{"formula": "BaAg5(11-21) on top of FeP2(010)", "xc": "r2SCAN+rVV10", "remark": "this method failed a lab check: work of separation", "work of interfacial separation [J/m^2]": 1.63}
{"formula": "SmRh(100) on top of ScN(100)", "xc": "r2SCAN+rVV10", "shortest nearest-neighbor distance across the interface [Å]": 2.17, "interface dipole [eV]": 0.68}
{"formula": "Si→N substitution at the MoSi2(001)/Si(110) junction interface", "case": "1.59×10¹⁴ cm⁻²", "xc": "r2SCAN", "remark": "another sort of site lies lower; a lone dopant may differ; an idealized interface; this method failed its lab check", "change in n-type Schottky barrier height (doped − undoped) [eV]": 0.05}
{"formula": "SiO2/Si(001):Ge_Si, interface site, graded model", "case": "1.69×10¹⁴ cm⁻²", "xc": "r2SCAN", "remark": "energies inside the oxide are probably several eV too high; an idealized interface; this method failed its lab check", "energy of the substitutional solute deep inside the Si region, relative to the primary interface site [eV]": 0.07, "energy at the substitutional site in the sixth Si atomic layer relative to the main interface site [eV]": 0.07, "E(Si site, 3rd atomic layer of Si) − E(main interface site) [eV]": 0.05, "substitutional impurity energy in the first atomic plane of silicon, referenced to the principal interfacial site [eV]": 0.84, "E(Si site, 2nd atomic layer of Si) − E(main interface site) [eV]": 0.00, "E_rel (Si site, SiO2 interior, main interface site = 0) [eV]": 3.92}
{"formula": "Pmmn Cu3Sn(100) on R-3m Sr3P2O8(0001)", "xc": "r2SCAN+rVV10 with HSE06 band edges", "remark": "this method failed a lab check: a barrier's change between two metals on one substrate", "barrier height ΦBn [eV]": 4.94, "barrier height ΦBp [eV]": 2.59}
{"formula": "Fd-3m PrPt2(100) on P4/nmm BaHCl(001)", "xc": "r2SCAN+rVV10", "shortest nearest-neighbor distance across the interface [Å]": 2.82, "interface dipole [eV]": -0.08}
{"formula": "V(110) bonded to CeO2(111) (fluorite type)", "xc": "r2SCAN+rVV10 with HSE06 band edges", "barrier height ΦBn [eV]": 0.67}
{"formula": "interface between Rh2Si and BeTe(001)", "xc": "r2SCAN with HSE06 band edges", "remark": "this method failed a lab check: a barrier's change between two contacts on one III–V crystal; this method failed a lab check: a barrier's change between two nitrides or other such compounds on Si or Ge", "barrier height ΦBn [eV]": 2.14, "barrier height ΦBp [eV]": 0.27}
{"formula": "NiSi2(111) on top of SrGd2O4(101)", "xc": "r2SCAN+rVV10", "remark": "this method failed a lab check: work of separation", "work of interfacial separation [J/m^2]": 1.26}
{"formula": "BP(110) on top of IrSb3(110)", "xc": "r2SCAN+rVV10", "shortest nearest-neighbor distance across the interface [Å]": 2.18}
{"formula": "Co/a-SiO2", "xc": "r2SCAN", "remark": "a learned potential made the glass", "metal gate effective work function [eV]": 4.229, "electrode work function (WF) after interface cleavage [eV]": 4.458, "unrelaxed work of separation [J/m^2]": 0.942}
{"formula": "interface between ScCu and InGaP2(001)", "xc": "r2SCAN", "interfacial energy [J/m^2]": -1.09}
{"formula": "SrS(100) with a Nb(100) overlayer", "xc": "r2SCAN+rVV10 with HSE06 band edges", "remark": "this method failed a lab check: a barrier's change between two metals on one substrate", "barrier height ΦBn [eV]": 0.30, "barrier height ΦBp [eV]": 3.11}
{"formula": "a-Dy0.9Al0.1O0.91N0.39 deposited on GaN", "xc": "dielectric-dependent PBE0", "remark": "a learned potential made the glass; 4f levels left out", "calculated Eg,ins [eV]": 3.494}
{"formula": "ErSb(100) on top of Rb2TeCl6(100)", "xc": "r2SCAN+rVV10", "remark": "this method failed a lab check: work of separation", "work of interfacial separation [J/m^2]": 0.33}
{"formula": "InPO4(011) on top of cubic ZrO2(110)", "xc": "r2SCAN+rVV10", "work of interfacial separation [J/m^2]": 1.40, "shortest nearest-neighbor distance across the interface [Å]": 2.01, "interface dipole [eV]": 1.82}
{"formula": "Ca2SiO4(100) grown on CuGaTe2(110)", "xc": "r2SCAN+rVV10 with HSE06 band edges", "VBO (Ca2SiO4 − CuGaTe2) [eV]": -2.41, "CBO (Ca2SiO4 − CuGaTe2) [eV]": 2.32}
{"formula": "Al(001)/Ge(001) contact with an interfacial H interstitial", "case": "1.55×10¹⁴ cm⁻²", "xc": "r2SCAN", "remark": "an idealized interface; this method failed its lab check", "segregation energy from bulk Ge [eV]": -1.19, "segregation energy from bulk Al [eV]": -0.31, "partition energy ΔE_part (in Al relative to in Ge) [eV]": -0.88, "change in n-type Schottky barrier height (doped − undoped) [eV]": -0.02}
{"formula": "ZnSe(110) grown on ScAlN2(110) [wurtzite (10-10)]", "xc": "r2SCAN+rVV10 with HSE06 band edges", "VBO (ZnSe − ScAlN2) [eV]": 0.91, "CBO (ZnSe − ScAlN2) [eV]": -0.96}
{"formula": "a-Lu0.8Si0.2O1.6 deposited on GaN", "xc": "r2SCAN with hybrid band edges", "remark": "a learned potential made the glass", "valence band offset (barrier for holes from GaN into Lu0.8Si0.2O1.6) [eV]": 1.029}
{"formula": "YRh2(111) on top of Mg2Si(111)", "xc": "r2SCAN+rVV10", "shortest nearest-neighbor distance across the interface [Å]": 2.43, "interface dipole [eV]": 0.41}
{"formula": "interface of BaZrO3 with BaZr0.75Sn0.25O3, pseudomorphic on BaZr0.75Sn0.25O3(001)", "xc": "a dielectric-dependent hybrid with spin–orbit coupling", "VBO (BaZrO3 − BaZr0.75Sn0.25O3) [eV]": 0.014, "calculated Eg(BaZrO3) [eV]": 5.204, "calculated Eg(BaZr0.75Sn0.25O3) [eV]": 5.434}
{"formula": "Be(0001) on top of AlGaN2(010) [wurtzite (10-10)]", "xc": "r2SCAN+rVV10", "shortest nearest-neighbor distance across the interface [Å]": 1.66, "interface dipole [eV]": 0.93}
{"formula": "ZrSeS/ZrSSe bilayer", "xc": "r2SCAN+rVV10 with HSE06 band edges", "remark": "this method failed a lab check: barrier for holes", "VBO (ZrSSe − ZrSeS) [eV]": -0.099}
{"formula": "interface of In0.5Ga0.5P with Al0.5Ga0.5As, pseudomorphic on In0.5Ga0.5P(001)", "xc": "HSE06 with spin–orbit coupling", "CBO (Al0.5Ga0.5As − In0.5Ga0.5P) [eV]": 0.207, "VBO (In0.5Ga0.5P − Al0.5Ga0.5As) [eV]": -0.190, "calculated Eg(In0.5Ga0.5P) [eV]": 1.936, "calculated Eg(Al0.5Ga0.5As) [eV]": 1.953}
{"formula": "InGaP2(112) [zincblende (110)] with a hexagonal La(0001) overlayer", "xc": "r2SCAN+rVV10 with HSE06 band edges", "remark": "this method failed a lab check: a barrier's change between two metals on one substrate", "barrier height ΦBn [eV]": 0.66, "barrier height ΦBp [eV]": 1.12}
{"formula": "KHoS2(10-14) on top of AgAlO2(10-10)", "xc": "r2SCAN+rVV10", "work of interfacial separation [J/m^2]": 0.86, "shortest nearest-neighbor distance across the interface [Å]": 2.27, "interface dipole [eV]": -0.62}
{"formula": "interface of CdS0.75Te0.25 with MgSe0.875Te0.125, pseudomorphic on GaSb(001)", "xc": "HSE06 with spin–orbit coupling", "CBO (MgSe0.875Te0.125 − CdS0.75Te0.25) [eV]": 1.107, "VBO (CdS0.75Te0.25 − MgSe0.875Te0.125) [eV]": 0.492, "calculated Eg(CdS0.75Te0.25) [eV]": 1.404, "calculated Eg(MgSe0.875Te0.125) [eV]": 3.004}
{"formula": "KSnAs(10-10) with a Mo(110) overlayer", "xc": "r2SCAN+rVV10 with HSE06 band edges", "remark": "this method failed a lab check: a barrier's change between two metals on one substrate", "barrier height ΦBn [eV]": 0.71, "barrier height ΦBp [eV]": 0.15}
{"formula": "interface of NaSbO3 with BiAl0.75Ga0.25O3, pseudomorphic on BiAl0.75Ga0.25O3(001)", "xc": "a dielectric-dependent hybrid with spin–orbit coupling", "remark": "this method failed a lab check: barrier for electrons", "CBO (BiAl0.75Ga0.25O3 − NaSbO3) [eV]": 0.954}
{"formula": "ZrSeS/HfSe2 bilayer", "xc": "r2SCAN+rVV10", "E_bind [meV Å⁻²]": 13.60, "vdW gap width [Å]": 3.362, "interface dipole [eV]": 0.024}
{"formula": "InVO4(001) grown on tetragonal GeO2(100)", "xc": "r2SCAN+rVV10 with HSE06 band edges", "VBO (InVO4 − GeO2) [eV]": -0.34, "CBO (InVO4 − GeO2) [eV]": 0.56}